Formula; Symmetry; System; Method; Remark; Isotropic part of the zinc-67 hyperfine coupling [MHz]; ⁶⁷Zn anisotropic hyperfine constant b (A∥ = a + 2b) [MHz]
wurtzite ZnO; P63mc; Ga on Zn's site next to N on O's site, charge +1, spin 1/2, about Cs symmetry, nucleus: Zn with 3 O at 1.93 to 1.94 Å and 1 N at 2.15 Å, 2.15 Å from the atom with the most spin; HSE06; the isotropic part lacks core polarization; -26.0; 8.90